## strontium orthogermanate (Sr₂GeO₄) (#33), Mn interstitial
the study of a defect (r²SCAN, against HSE06's band edges) results
mid-gap defect formation energy in the most favourable chemical-potential limit: 1.52 eV
midgap interstitial formation energy E_form relative to the elemental phase: 1.02 eV

## Ca₂Sr₂P₂O (#139), (001) facet
r²SCAN+rVV10 results
ionization potential (IP): 2.95 eV

## BaSe2 (C2/c)
r²SCAN+rVV10 results
bulk elastic modulus: 35 GPa

## hexagonal perovskite Nb₄Ba₅O₁₅, gap: HSE06, wavelength: 589, thickness: 500
r²SCAN with independent particles and HSE06's gap, where absorption reaches 1 per μm results
remark: 0.41 eV above the gap
photon energy at which the absorption coefficient reaches 1 μm⁻¹: 4.56 eV

## Ca₃NCl₃ (#11), (103̄) facet
r2SCAN results
E_surf: 0.26 J/m2

## Pt₃P₂S₈ (#164)
perturbation theory for the dielectric response (r²SCAN) results
ε_∞ (polaron model input): 6.07

## AlGeTe (#166)
r²SCAN+rVV10 results
density ρ: 4.47 g/cm³
energy above the convex hull of competing phases: -27 meV/atom
E_coh: 3.77 eV atom⁻¹

## bcc iron, (110) facet
r2SCAN results
energy of oxygen adsorption with the regularized-restored SCAN (r²SCAN) functional: -1.172 eV